Computed values

Q: What does r2SCAN give for ruthenium interstitial in hydrogenated SiCN glass, 39 at.% hydrogen (charge -1, mean over cells' lowest sites) (remark: this method missed its lab check; the glass is a bond-switching model)?
A: The separation of the ruthenium atom from its closest neighbor is 1.78 Å.

Q: What does r2SCAN give for one Ru interstitial in FSG (SiOF) with 7% F (charge +1, mean over cells' lowest sites) (remark: this method missed its lab check; the glass is a bond-switching model)?
A: The separation of the ruthenium atom from its closest neighbor is 2.32 Å.

Task: estimate the r2SCAN result for amorphous silicon oxycarbide with 9% C and without H, containing one interstitial Ru atom (charge +3, mean over cells' lowest sites) (remark: this method missed its lab check; the glass is a bond-switching model).
Answer: separation of the ruthenium atom from its closest neighbor 1.80 Å

Q: What does r2SCAN give for Ru interstitial in amorphous SiBCN with an H content of 8% (charge +4, mean over cells' lowest sites) (remark: this method missed its lab check; the glass is a bond-switching model; the guest binds to a flaw of the glass in some cells; charge or spin leaves the guest in some cells)?
A: The separation of the ruthenium atom from its closest neighbor is 2.03 Å.

Task: estimate the r2SCAN result for an interstitial Ru atom in a-SiC:H with 42% H (charge +1, mean over cells' lowest sites) (remark: this method missed its lab check; the glass is a bond-switching model).
Answer: separation of the ruthenium atom from its closest neighbor 1.67 Å

Q: What does r2SCAN give for an interstitial Ru atom in Si-rich hydrogenated amorphous silicon nitride (a-SiN:H) containing 13 at.% H (charge +4, mean over cells' lowest sites) (remark: this method missed its lab check; the glass is a bond-switching model)?
A: The separation of the ruthenium atom from its closest neighbor is 1.65 Å.

Q: What does r2SCAN give for ruthenium interstitial in amorphous Al2SiO5 (charge +3, mean over cells' lowest sites) (remark: this method missed its lab check; a learned potential made the glass)?
A: The separation of the ruthenium atom from its closest neighbor is 1.90 Å.

Q: What does r2SCAN give for substitutional Ru on the Al sublattice at an anti-phase boundary on (110) in ruthenium aluminide (RuAl) (Pm-3m) (with a shift of 1/2[1-11], after sliding sideways from the ideal structure)?
A: The distance between ruthenium and its closest atom, for Ru on the site nearest the fault plane is 2.556 Å, the distance between Ru and its closest neighboring atom, far from the fault is 2.594 Å and the relaxation volume at a bulk-like site far from the fault plane is 2.4 Å3.

Task: estimate the r2SCAN result for one extra Ru atom in porous carbon-doped silicon oxide (SiCOH) with two methyl groups for each three Si (charge +2, mean over cells' lowest sites) (remark: this method missed its lab check; the glass is a bond-switching model).
Answer: separation of the ruthenium atom from its closest neighbor 2.06 Å

Q: What does r2SCAN give for ruthenium interstitial in amorphous ZrO2 (charge +1, mean over cells' lowest sites) (remark: this method missed its lab check; a learned potential made the glass)?
A: The separation of the ruthenium atom from its closest neighbor is 2.06 Å.

Task: estimate the r2SCAN result for ruthenium interstitial in amorphous InGaZnO4 (charge +4, mean over cells' lowest sites) (remark: this method missed its lab check; a learned potential made the glass).
Answer: separation of the ruthenium atom from its closest neighbor 1.87 Å

Q: What does r2SCAN give for ruthenium interstitial in hydrogenated SiCN glass, 21 at.% hydrogen (charge +3, mean over cells' lowest sites) (remark: this method missed its lab check; the glass is a bond-switching model; the guest binds to a flaw of the glass in some cells)?
A: The separation of the ruthenium atom from its closest neighbor is 1.73 Å.